Be-substituted wurtzite GaN, 6.25% on cation sites, with 2.08% of N sites vacant to compensate, zero pressure, single Ga45Be3N47 SQS realization, uniform (no nucleation or domain walls) switching through the layered hexagonal structure | HSE06 on r²SCAN+rVV10 geometries | theoretical energy band gap (at the transition state) 1.56 eV
bilayer of WSSe (Se-W-S from the bottom) on MoSSe (Se-Mo-S from the bottom) in AbA BaB stacking, stacking order: bottom → top, anions: uppercase, in-plane lattices: strained to match | LDA (remark: not checked against measurements) | theoretical energy band gap 0.83 eV